According to ωB97M-V/SMD//B3LYP-D4 with no outer waters, aqueous-phase [In(C3H4N2)2(OH)(H2O)3]2+ (octahedral, singlet, ligand bound by 2 ring N, protonated at ring N ×2; ligand, in any protonation state: imidazole) has a lowest Wiberg bond order from In to the ligand's ring N of 0.39, a highest Wiberg bond order from In to the ligand's ring N of 0.41, a Wiberg bond index (WBI) between In and the hydroxo ligand of 0.59, a lowest In–H2O bond order (Wiberg) of 0.25 and a maximum In–OH₂ Wiberg bond index of 0.26.